Calculated properties

According to optB88-vdW, MnCu4ZnAl2 (P4/mmm) has a density of electronic states g(E) within roughly 0.4 eV on either side of the Fermi level of 0.373 states/eV per atom, a degree of spin polarisation around EF of -17.86 % and a largest local magnetic moment (spin contribution) of 3.160 Bohr magnetons. At the PBEsol+D3(BJ) level, I-site Te (site 1 of 2) in orthorhombic H2I3 (Fdd2) (1 out of 18) (remark: doubtful) shows a density of electronic states g(E) within roughly 0.4 eV on either side of the Fermi level of 0.247 states/eV per atom. According to r²SCAN+SOC, Ta-site Ti (site 2 of 2) in tetragonal Ta4ZrC5 (I4/mmm) (1 out of 20) has a density of electronic states g(E) within roughly 0.4 eV on either side of the Fermi level of 0.287 states/eV per atom. According to MS-B86bl, C substituting for Si in 1T-SiTe2 (P-3m1) (1 in 9) has a density of electronic states g(E) within roughly 0.4 eV on either side of the Fermi level of 0.426 states/eV per atom. At the HSE06 level, a neutral H interstitial defect in trigonal Al6PdGe2 (P31m) (calculated in a cell of 27 atoms) shows a density of electronic states g(E) within roughly 0.4 eV on either side of the Fermi level of 0.242 states/eV per atom. According to PBEsol, a neutral Sn-on-Al antisite (site 1 of 2) in Hf12Al3Sn (P4/mmm) (32-atom cell) has a density of electronic states g(E) within roughly 0.4 eV on either side of the Fermi level of 0.879 states/eV per atom. According to HSE06, Ba-site Cs in tetragonal Pt3IrBa2Ge4 (P-4m2) (1 out of 8) (remark: doubtful: the cells may differ in a second way, such as a distortion that only some of them made, so their differences needn't come from the stated change) has a density of electronic states g(E) within roughly 0.4 eV on either side of the Fermi level of 0.415 states/eV per atom. According to TM, orthorhombic FeCrLa2B8 (Amm2) has a density of electronic states g(E) within roughly 0.4 eV on either side of the Fermi level of 0.234 states/eV per atom, a degree of spin polarisation around EF of 32.66 % and a largest local magnetic moment (spin contribution) of 1.706 Bohr magnetons. According to BEEF-vdW, vanadium-site Ti in tetragonal W2V (I4/mmm) (1 out of 9) has a density of electronic states g(E) within roughly 0.4 eV on either side of the Fermi level of 0.640 states/eV per atom. At the HISS level, A15 AlMo3 shows a density of electronic states g(E) within roughly 0.4 eV on either side of the Fermi level of 0.348 states/eV per atom. According to r2SCAN, a neutral Zr vacancy (site 2 of 3) in trigonal Al2CrZr3C2 (P3m1) (calculated in a cell of 32 atoms) has a density of electronic states g(E) within roughly 0.4 eV on either side of the Fermi level of 0.494 states/eV per atom, a degree of spin polarisation around EF of 2.79 %, a total spin magnetic moment of the cell of 6.739 Bohr magnetons and a largest local magnetic moment (spin contribution) of 2.179 Bohr magnetons. At the PBEsol level, a neutral Mn vacancy in Mn2Ni5Si (Pbam) (32-atom cell) shows a density of electronic states g(E) within roughly 0.4 eV on either side of the Fermi level of 0.595 states/eV per atom, a degree of spin polarisation around EF of 8.58 %, a total spin magnetic moment of the cell of 32.47 Bohr magnetons and a largest local magnetic moment (spin contribution) of 3.306 Bohr magnetons. According to OFR2, cubic Al12Co (Im-3) has a density of electronic states g(E) within roughly 0.4 eV on either side of the Fermi level of 0.393 states/eV per atom. According to LDA, Si-site Fe (next to 2 Si and 6 Zr) in orthorhombic ZrSi2 (Cmcm) (1 out of 36) has a density of electronic states g(E) within roughly 0.4 eV on either side of the Fermi level of 0.264 states/eV per atom, a degree of spin polarisation around EF of -6.60 %, a total spin magnetic moment of the cell of 3.212 Bohr magnetons and a largest local magnetic moment (spin contribution) of 2.681 Bohr magnetons. At the HSE06 level, cubic IrHf2 (Fd-3m) shows a density of electronic states g(E) within roughly 0.4 eV on either side of the Fermi level of 0.658 states/eV per atom. According to mBEEF, Sb substituting for Ti in δ′-Ti2N (I41/amd) (1 in 20) has a density of electronic states g(E) within roughly 0.4 eV on either side of the Fermi level of 0.537 states/eV per atom.